[r²SCAN] WN (Pm-3m), Br trapped at a vacancy of W, Br next to 3 W and 7 N, host N displaced off the lattice sites (remark: not checked against measurements; the lowest interstitial has a host atom off its site, which may take a high barrier to reach; in the undisturbed crystal it would dissolve less, bind to vacancies much more strongly and perhaps move faster; the small cell strains the interstitial, raising its energy): binding energy of interstitial bromine to the vacancy excluding ZPE (positive for attraction) = 4.66 eV, E_bind(Br_i–vacancy) incl. ZPE (attraction positive) = 4.66 eV